crystal; space group; system; method; remark; surface energy γ [J/m²]; expt.
rutile TiO2; P42/mnm; (001) surface, 5.9 Å film; DFT (LDA); doubtful: it includes the strain energy of another functional's geometry; 1.4; TiO2 (rutile, P42/mnm): mean surface energy 2.2 J/m² (surface enthalpy)